First-principles data

When the etch step (*N)2(*NH)Si(NH2) + HF(g) → (*N)(*NH)SiF(NH2) + *NH (HF breaking the Si-N back bond (to *N), with a neighbouring group of the surface as the proton's relay) on amorphous Si3N4 with 4.3 NH2 and 4.3 NH per nm² (at the Si that starts bonded to N at 1.71, N at 1.71, N at 1.81 and N at 1.85 Å, whose 1.85 Å bond breaks, 1.16 nm² cell) is calculated with RPBE//r2SCAN+rVV10 (remark: not checked against measurements; its edge-sharing tetrahedra may be unusually reactive; one patch of a glass that a learned potential made; one site of one small amorphous model; the surface is metastable, as it has a lower form), the reaction energy (from the separated reactants to the product) is -1.73 eV. We ran rev-vdW-DF2 on the reaction CH3NCH2* → CH3NCH* + H* on Sc/Si-terminated ScSi(010) (axes c < a < b) (remark: not checked against measurements) and found that its reaction energy (each species adsorbed separately) is 0.04 eV. When the reaction CHCHCCHCHCHCC* → CHCHCCCHCHCC* + H* on Rh(100) is calculated with r2SCAN+rVV10//rev-vdW-DF2 (remark: not checked against measurements), the reaction energy (each species adsorbed separately) is 0.26 eV. When the etch step (*Ge)GeH2F → *GeH + GeHF(g) (GeHF leaving) on H-covered Ge(111) with one adatom bound to each topmost Ge (1.25 nm² slab model) is calculated with r2SCAN+rVV10 (remark: this method missed its lab check on desorption), the reaction energy (to the separated products) is 1.79 eV. We ran RPBE//rev-vdW-DF2 on Ir(C₂H₄)₂* → Ir(C₂H₄)* + C₂H₄* on Ir(100) (remark: this method puts whole depositions too far uphill; a bond is so stretched that an adsorbate may be little more than its pieces) and found that its reaction energy (each species adsorbed separately) is -0.37 eV. We ran optB88-vdW//rev-vdW-DF2 on the reaction NH* + O* → OH* + N* on Al-terminated D023-ZrAl3(110) (remark: not checked against measurements) and found that its reaction energy (each species adsorbed separately) is 0.76 eV. When W(CO)₅* → W(CO)₄* + CO* on W(110) is calculated with rev-vdW-DF2 (remark: this method puts whole depositions too far uphill; a ligand is bound by another atom than usual), the reaction energy (each species adsorbed separately) is -0.48 eV. When the reaction Zr(N(CH3)2)3(Cp)* + H* → Zr(N(CH3)2)3* + CpH* on Si-terminated ZrSi2(021) (axes c < a < b) is calculated with r2SCAN+rVV10//rev-vdW-DF2 (remark: this method puts whole depositions too far uphill), the reaction energy (each species adsorbed separately) is -0.66 eV. When CH₂C(C)CH₂* → CH₂C(C)CH* + H*, Al/Cu-terminated η2-CuAl(001), axes b < c < a is calculated with rev-vdW-DF2 (remark: not checked against measurements), the reaction energy (each species adsorbed separately) is 1.19 eV. We ran r2SCAN on r2SCAN+rVV10 geometries on the reaction Si-H + H2S → Si-SH + H2 of one molecule with one Si-H bond in Si₄₀C₄₄H₆₀ model of a-SiC:H at 42 at% H (one 1.49 Å bond chosen for a low-energy final state, first coordination shell 1 H + 3 C around the attacked Si and 1 Si around the leaving H) (remark: the same calculation in r2SCAN+rVV10 missed its lab check on reaction energies; the glass is a bond-switching model) and found that its reaction energy (from the free gas and the empty glass, with the by-product removed to the gas, negative if favourable) is -0.48 eV. When the AlI₃* + CuCl* → AlClI₃* + Cu* step on the (101) facet of θ-phase CuAl₂ with Al/Cu termination is calculated with r2SCAN+rVV10//rev-vdW-DF2 (remark: this method puts whole depositions too far uphill), the reaction energy (each species adsorbed separately) is 0.73 eV. We ran rev-vdW-DF2 on HCOOH* → CHOH* + O* on Mo(321) precovered with 1.2 C₆H₆/nm² (lateral cell area: 1.67 nm²) (remark: not checked against measurements) and found that its reaction energy (each species adsorbed separately) is -1.16 eV. When the reaction Ti(CH3)Cl3* + SiI3* → Ti(CH3)Cl2* + SiClI3* on Si-terminated C49-TiSi2(021) (axes a < c < b) is calculated with r2SCAN+rVV10//rev-vdW-DF2 (remark: this method puts whole depositions too far uphill; an adsorbed state has a lower form, perhaps behind a barrier; the surface itself rearranges; an adsorbate has partly split), the reaction energy (each species adsorbed separately) is 0.08 eV. When the reaction Hf(N(CH3)2)2Cp(NH)* + H* → Hf(N(CH3)2)Cp(NH)* + HN(CH3)2* on Hf/N-terminated HfN(100) is calculated with r2SCAN+rVV10//rev-vdW-DF2 (remark: this method puts whole depositions too far uphill), the reaction energy (each species adsorbed separately) is 0.65 eV. We ran rev-vdW-DF2 on the reaction Si₂H₆* → 2 SiH₃* on Si-terminated NbSi₂(101̄2) precovered with 7.8 CH₃O per nm² (lateral cell area: 1.53 nm²) (remark: not checked against measurements; the surface itself rearranges; an adsorbed state may be short-lived; it may split as it lands; the layer rearranges into a higher form than its reference, and a lower one may exist) and found that its reaction energy (each species adsorbed separately) is 0.28 eV. We ran r2SCAN+rVV10//rev-vdW-DF2 on dissociation of adsorbed CHCHCHCHCH into CHCHCHCHC* and H* on Si-terminated Mo₅Si₃(110) (remark: not checked against measurements) and found that its reaction energy (each species adsorbed separately) is -0.05 eV. When the reaction O-H* + O-ZrCl3* → (O)2ZrCl2* + HCl (later ligand exchange; following O-H* + ZrCl4 → O-ZrCl3* + HCl; the grafted Zr is bonded to one O and two OH of the surface) on hydroxylated hexagonal La2O3(0001), with 10.0 OH per nm² (1.20 nm² cell) is calculated with rev-vdW-DF2//r2SCAN+rVV10 (remark: not checked against measurements; may be largely strain; other bonds change too), the reaction energy (to the separated products) is 2.13 eV, the reaction energy (to the adsorbed products, before desorption) is 1.31 eV and the desorption energy of the gaseous product is 0.82 eV. When the reaction Al-O + HF → Al-F + H-O of one molecule with one Al-O bond in MgAl₂O₄ in non-crystalline form (one reaction site chosen for a low transition state: 1.76 Å bond, attacked Al 4-fold coordinated by O, leaving O linked to 2 Al and 1 Mg, making angles of 109° and 151° with the bond) is calculated with r2SCAN on r2SCAN+rVV10 geometries (remark: the same calculation in r2SCAN+rVV10 missed its lab check on reaction energies; a learned potential made the glass; other bonds change too; the search is unsure in glasses with a metal; the attacked bond doesn't fully break), the reaction energy (from the free gas and the empty glass, negative if favourable) is -0.63 eV. We ran optB88-vdW//rev-vdW-DF2 on Mo(CO)₃(ads) → Mo(CO)₂(ads) + CO(ads) on Mo/Si-terminated t-MoSi₂(110) (remark: this method puts whole depositions too far uphill) and found that its reaction energy (each species adsorbed separately) is -0.56 eV. We ran HSE06-D3(BJ)//r2SCAN+rVV10 on the etch step *AsH2 + *AsH → *As + AsH3(g) (AsH3 forming from AsH2 and a neighbouring AsH; once the site has reacted with 3 HBr) on bare GaAs(110) (1.35 nm² cell) (remark: not checked against measurements; the initial surface may have a lower form; the product's form varies between like surfaces) and found that its reaction energy (to the separated products) is 1.59 eV and its reaction energy (to the adsorbed products, before desorption) is 0.37 eV. When the reaction Cl* + H* → HCl(g) (recombinative desorption) at the two atoms of the upper terrace's last dimer (Ge-Cl and Ge-H) on otherwise adsorbate-free Si(001)-(2×1) slab containing rebonded SB steps (lateral cell area of 4.73 nm²) is calculated with rev-vdW-DF2//r2SCAN+rVV10 (remark: not checked against measurements; a structure isn't fully relaxed; the steps were kept buckled, though a level form with spins is lower in some methods), the reaction energy (to the separated products) is 1.60 eV, the reaction energy (to the adsorbed products, before desorption) is 1.41 eV and the desorption energy of the gaseous product is 0.19 eV. We ran r2SCAN on r2SCAN+rVV10 geometries on the reaction In-O + HBr → In-Br + H-O of one molecule with one In-O bond in InGaZnO₄ in non-crystalline form (one 2.09 Å bond, chosen for its low-lying saddle point, between the attacked In (bonded to 5 O) and the leaving O (bonded to 1 Zn and 2 In, at 93° and 132° to the bond)) (remark: the same calculation in r2SCAN+rVV10 missed its lab check on reaction energies; a learned potential made the glass; other bonds change too; the search is unsure in glasses with a metal; the molecule falls apart with no barrier; includes a lasting rearrangement of the glass) and found that its reaction energy (from the free gas and the empty glass, negative if favourable) is 0.07 eV. We ran r2SCAN+rVV10 on the reaction O-H* + SiH2(NEt2)2 → O-SiH2(NEt2)* + HNEt2 (first ligand exchange) on hydroxylated monoclinic HfO2(-111), with 2.3 terminal OH, 2.3 bridging OH and 2.3 H2O per nm² (1.31 nm² cell) (remark: not checked against measurements; other bonds change too) and found that its reaction energy (from the separated reactants to the separated products) is -0.42 eV, its reaction energy (from the separated reactants to the adsorbed products, before desorption) is -0.84 eV and its desorption energy of the gaseous product is 0.41 eV. We ran RPBE//r2SCAN+rVV10 on the etch step HCl(g) → Cl (on 2 Sr) + H (on 1 OH), with the surface's Sr-O parted (HCl splitting its H-Cl bond, starting over Sr and O) on hydroxylated SrO-ended tetragonal SrTiO₃(001) slab, 3.3 nm⁻² OH bridging two Sr plus 3.3 nm⁻² lattice OH (A = 1.21 nm² per surface cell) (remark: not checked against measurements; the surface is metastable, as it has a lower form) and found that its reaction energy (from the separated reactants to the product) is -1.33 eV and its energy of the same dissociation (from the separated reactants to its lowest product found, which may be bonded otherwise than in the equation) is -1.45 eV. We ran optB88-vdW//rev-vdW-DF2 on bond cleavage in Si₂H₆* to yield SiH₃SiH₂* and H* on Ru(0001) with an acetylacetonate adlayer of 2.5 ligands nm⁻² (1.59 nm² cell, acac: acetylacetonate) (remark: not checked against measurements; an adsorbate has partly split; an adsorbed state may be short-lived; it may split as it lands) and found that its reaction energy (each species adsorbed separately) is -0.09 eV. We ran r2SCAN+rVV10//rev-vdW-DF2 on the elementary step Ta(NH₂)(HI)I₄(ad) → Ta(NH₂)I₄(ad) + HI(ad) on ε-TaN(101̄1) terminated by N atoms (remark: this method puts whole depositions too far uphill) and found that its reaction energy (each species adsorbed separately) is -3.54 eV. We ran rev-vdW-DF2 on r2SCAN+rVV10 geometries on the reaction Ge-O + HBr → Ge-Br + H-O of one molecule with one Ge-O bond in GeO₂ in non-crystalline form (for one 1.75 Å Ge–O bond chosen for its low-energy transition state, attacked Ge coordinated by 4 O, leaving O by 2 Ge, Ge–O–Ge angle 127°) (remark: the same calculation in r2SCAN+rVV10 missed its lab check on reaction energies; a learned potential made the glass) and found that its reaction energy (from the free gas and the empty glass, negative if favourable) is -0.89 eV. We ran r2SCAN+rVV10 on the ligand transfer F* + SiCl2(CH3)2 → Cl* + SiFCl(CH3)2, which hands Cl to a top Sc atom (originally bonded to 6 F) on sixfold-coordinated site on ScF₃(100) (A = 1.62 nm² per surface cell) (remark: not checked against measurements; other bonds change too) and found that its reaction energy (from the separated reactants to the separated products) is -0.37 eV, its reaction energy (from the separated reactants to the adsorbed products, before desorption) is -1.39 eV and its desorption energy of the gaseous product is 1.03 eV. When the ligand transfer F* + SiI4 → I* + SiFI3, which hands I to a top Li atom (originally bonded to 5 F) on LiF(100) (A = 1.18 nm² per surface cell) is calculated with HSE06-D3(BJ)//r2SCAN+rVV10 (remark: not checked against measurements; the product has a lower form), the reaction energy (from the separated reactants to the separated products) is 1.06 eV and the desorption energy of the gaseous product is 1.32 eV. When dissociation of adsorbed SiH₃Cl into SiH₃* and Cl* on the Ru/Si-terminated (110) surface of CsCl-type RuSi at an extra Si precoverage of 14.4 nm⁻² (lateral cell area: 0.97 nm²) is calculated with rev-vdW-DF2 (remark: not checked against measurements; the surface itself rearranges), the reaction energy (each species adsorbed separately) is -0.56 eV. We ran r2SCAN+rVV10//rev-vdW-DF2 on *CH₂CHCH → *CHCHCH + *H over Pt(111) (remark: not checked against measurements) and found that its reaction energy (each species adsorbed separately) is -0.01 eV. We ran RPBE//rev-vdW-DF2 on the reaction Ru(C2H4)Cl(CO)3* → RuCl(CO)3* + C2H4* on Al/Ru-terminated RuAl(110) (remark: this method puts whole depositions too far uphill; a ligand is bound by another atom than usual) and found that its reaction energy (each species adsorbed separately) is -0.20 eV.